| Compound | Space group | System | Method | Result |
|---|---|---|---|---|
| MgPdO3 | P6322, No. 182 | - | r2SCAN+D3(BJ) | formation energy -1.36 eV atom⁻¹ |
| Hf4PtCu | P4/mmm, No. 123 | - | DFT-r2SCAN | lattice parameter a 3.245 Å; lattice constant c 10.81 Å; theoretical density 14.19 g/cm³; mean nearest-neighbour (NN) spacing 2.851 Å |
| ZrNbSiC | P-6m2, No. 187 | - | DFT (LDA) | formation energy -0.76 eV atom⁻¹ |
| Sn2PtS3Se3 | Cm, No. 8 | - | DFT-r2SCAN | calculated smallest direct gap 1.458 eV |
| ordered Mg0.4Cd0.6Te | I-4m2, No. 119 | +2.4% strain applied along the [100] axis | DFT-PBEsol | lowest zone-centre optic mode frequency (negative when imaginary) 28.61 cm-1 |
| CdGeI4 | P2/m | - | vdW-DF3-opt2 | cell volume per atom 35.7 Å³ per atom |
| LaLuSe3 | Pnma, No. 62 | - | BLYP | formation energy -1.99 eV atom⁻¹ |
| LuSc4 | I4/mmm, No. 139 | - | DFT-r2SCAN | electronic DOS in a window of about ±0.4 eV centered on the Fermi energy 1.743 states/eV per atom; G_Hill 18.28 GPa; Hill Young's modulus E_H 48.80 GPa; ω_max(Γ) of the simulation cell 201.8 cm-1; Hill-averaged Poisson ratio 0.335; v_L (polycrystal) 4.017 km s⁻¹ |